Simulation summary

Calculations on Fe diffusion along the Cu(111)/β-Si3N4(0001) coincidence interface (matched at 9:1 surface cells, rotated by 0°, Si3N4 strained by -0.3% and -0.3%) with r2SCAN meta-GGA (remark: this method missed its lab check; an idealized interface) yield a relative energy of substitutional Fe, referenced to the most stable Fe state there of 0.00 eV, an energy of the Fe–vacancy pair on the Cu lattice sites above the Fe ground-state configuration there of 0.66 eV and an excess energy of interstitial or interstitialcy Fe over the most favorable Fe state there of 0.51 eV.